MoSi2-type rhenium disilicide(1 1 0) by r2SCAN -> electron work function 4.67 eV; vs measured: ReSi2 (phase not stated): work function 3.94 eV (298 K)
Heusler YPd2Sn(1 1 1) by r2SCAN -> electron work function 4.49 eV
Sc4P3 [R-3m], (0001) surface by r2SCAN -> electron work function 4.03 eV
LaMo6Te8(11-20) [R-3] by r2SCAN -> electron work function 5.01 eV